GGA-PBEsol predicts that BaGaGeSb3 (P21/m) (remark: doubtful: it relaxed to a cell whose proportions differ from the given one's by over 8%) has a density of states within about 0.4 eV of the Fermi energy of 0.256 states/eV per atom.